{"formula": "3C-silicon carbide", "case": "P–B complex (P_Si–B_C), 3C polytype, charge +1, spin 1/2, about Cs symmetry, nucleus: Si with 3 C at 1.89 Å and 1 B at 1.95 Å, 1.95 Å from the atom with the most spin", "xc": "r²SCAN on HSE06 geometries", "remark": "probably depends on the cell's size", "spin-up minus spin-down electron count in the atom's Voronoi cell [electrons]": -0.001}
{"formula": "ferroelectric orthorhombic hafnium oxide", "case": "Y–Ta complex (Y_Hf–Ta_Hf), charge -1, spin 1/2, about C1 symmetry, nucleus: Y with 7 O at 2.19 to 2.35 Å, part of the defect, 3.7 Å from the atom with the most spin", "xc": "HSE", "remark": "the electron may be partly the host's own", "spin-up minus spin-down electron count in the atom's Voronoi cell [electrons]": 0.000, "d-projected spin magnetization within the atom's PAW sphere [electrons]": 0.001}